Simulation summary

monoclinic Na2Cr2SiS6 [C2/m]
functional: r²SCAN
mean Bader basin volume (Na): 9.4 Å³
mean Bader basin volume (Cr): 9.6 Å³
mean Bader basin volume (Si): 5.6 Å³
mean Bader basin volume (S): 27.2 Å³

monoclinic NaPdO(AsO4) [C2/c]
functional: r²SCAN
electrons per atom (filled shells, Pd 4d): 7.9
band centre from the Fermi level (filled shells, Pd 4d): -4.58 eV
electrons per atom (filled shells, As 4s): 0.6
band centre from the Fermi level (filled shells, As 4s): -10.55 eV
electrons per atom (filled shells, As 4p): 1.2
band centre from the Fermi level (filled shells, As 4p): -6.64 eV

Sr2Sn(OH)8 [P21/c]
functional: HSE06
calculated least direct gap: 5.77 eV
calculated band gap with spin-orbit coupling: 5.77 eV
calculated least direct gap with spin-orbit coupling: 5.77 eV

orthorhombic SiSb2 [Pbam]
functional: r2SCAN+rVV10
mean Bader basin volume (Si): 21.5 Å³
mean Bader basin volume (Sb): 33.4 Å³

monoclinic C9H4N2O4Pb [P2_1/c]
functional: r2SCAN+rVV10
mean electron mass: 11.00 electron masses

Sr3Ga2As4 [C2/c]
functional: HSE06
calculated band gap: 1.35 eV

trigonal UPd2P2 [P-3m1]
functional: r²SCAN
site moments (U): 2.06 μB
site moments (Pd): 0.06 μB

monoclinic AuSbAs2 [C2/m]
functional: r²SCAN
interband ε2 (3 eV): 15
interband ε2 (5 eV): 6.1

orthorhombic Ta6RuRh5 [Immm]
functional: r²SCAN
electrons per atom (filled shells, Ta 5d): 3.9
band centre from the Fermi level (filled shells, Ta 5d): -2.70 eV
electrons per atom (filled shells, Ru 4d): 7.3
band centre from the Fermi level (filled shells, Ru 4d): -2.78 eV
electrons per atom (filled shells, Rh 4d): 8.2
band centre from the Fermi level (filled shells, Rh 4d): -3.17 eV

LaAcSn6 [P4/mmm]
functional: r²SCAN
nearest neighbours (La–Sn): 3.39 Å
nearest neighbours (Sn–Sn): 3.39 Å
nearest neighbours (Ac–Sn): 3.44 Å

monoclinic Ac5O4(SeO3)2Cl3 [C2/m]
functional: r²SCAN
energy of formation: -2.84 eV per atom

monoclinic Na3Mn2TaS6 [C2/m]
functional: r2SCAN shifted to the HSE06 gap
refractive index at 589 nm (at 45° from a): 2.91
refractive index at 589 nm (along b): 3.46
refractive index at 589 nm (at 27° from c): 3.08

orthorhombic NbVRhPt [Pmmm]
functional: r²SCAN
calculated band gap: 0.00 eV

monoclinic C6H6Cl2CuN4 [P2_1]
functional: r2SCAN+rVV10
energy of formation: -0.19 eV per atom

orthorhombic AuSn2 [Pbca]
functional: r²SCAN
shear modulus: 24.6 GPa
Young's modulus: 65.8 GPa
Poisson ratio: 0.34
density: 9.75 g/cm³
hydrostatic bulk modulus: 63.7 GPa
universal anisotropy index: 0.49
experiment: Young's modulus 103 GPa (nanoindentation), density 10.07 g/cm³ (ε, orthorhombic)

monoclinic LaNi3CuZn [P2/m]
functional: r²SCAN
unscreened plasma energy of free electrons: 3.28 eV
least unscreened plasma energy over polarisations: 2.68 eV
lowest plasmon: 12.88 eV
plasmonic quality −ε1/ε2 at 633 nm: 0.42
sunlight absorbed by an opaque piece: 35 %
daylight through a 10 nm film: 24 %